Simulation summary

According to DFT (r2SCAN), Ba₃Tb₂O₅Cl₂ (I4/mmm) has a conduction-band effective mass parallel to the ab plane of 0.55 m0 and an effective electron mass in the c direction of 1.5 m0.